Ge6SiC [P3m1], point defect B_Ge (site 3 of 6), 1 in 24 | rev-vdW-DF2 (remark: doubtful: it includes the strain energy of another functional's geometry) | substitution energy: 0.25 eV